[HISS] ZnCdMgSe3 (space group #44), (010) facet, 8.3 Å thin film: computed E_gap = 3.2 eV
[DFT-LDA] Ru3PtGeSi3, (110) film, about 11 Å thick, with Pb for the outermost Si: computed E_gap = 0.0 eV